LC-ωPBE-D3(BJ)/SMD//B3LYP-D4 with no outer waters predicts that the aqueous conversion of [Cu(CHN4)(H2O)4]⁺ (square pyramidal, doublet, ligand bound by 1 ring N) to [Cu(CHN4)(H2O)5]⁺ (octahedral, doublet, ligand bound by 1 ring N) (balanced by liquid water; ligand, in any protonation state: tetrazolate) (remark: not checked against measurements) has a standard Gibbs energy change at 25 °C of 8.7 kJ mol⁻¹.
ωB97M-V/C-PCM//B3LYP-D4 predicts that the aqueous cleavage of the Ge-O bond of GeF3-OSiH3 (a cluster model of SiGe's oxide) by H2O2 (keeping its O-O bond) (with 3 extra explicit water molecules and 1 M etchant, via an associative route) (remark: this method missed its lab check) has a complexation free energy at 25 °C (reactant complex minus separated reactants) of 40.5 kJ mol⁻¹, a G_rel of the 1st intermediate (adduct, T = 25 °C, referenced to separated reactants) of -0.3 kJ mol⁻¹, a ΔG‡(TS2) with respect to the separated reactants for Ge–O bond formation at 25 °C of 3.4 kJ mol⁻¹, a Gibbs free energy of the second intermediate (adduct) relative to the separated reactants at 25 °C of -11.7 kJ mol⁻¹, a free energy of adduct intermediate IM3 with respect to the isolated reactants at 25 °C of -22.7 kJ mol⁻¹ and a ΔG(isolated reactants → Ge–O cleavage TS4) at 25 °C of 13.7 kJ mol⁻¹.
RPBE on r2SCAN+rVV10 geometries predicts that a single Li atom on a free-standing 1H-MoS₂ sheet one layer thick, with one S vacancy on its upper face, stretched 2% biaxially (remark: not checked against measurements; assumes that the spin changes freely) has a permeation barrier through the sheet from the upper side, relative to the adsorption site where the atom lands of 4.36 eV and an Eb(bottom→top) through the sheet, referenced to the landing site of 4.28 eV.
DD-RSH-CAM predicts that chromium incorporated on the molybdenum sublattice in 2H-MoS₂ (P6₃/mmc) (remark: this method missed its lab check) has a highest stable charge state of 0.00 e and a lowest stable charge state q of -1 e.